Mg2LaAs2 [P-3m1, No. 164], ε_biax = +1.5% in the (0001) plane by HSE06 hybrid DFT => calculated electronic band gap 0.00 eV
Cr2S3Se [P3m1, No. 156], ε_biax = +0.5% in the (0001) plane by HSE06+D3(BJ) => calculated electronic band gap 0.56 eV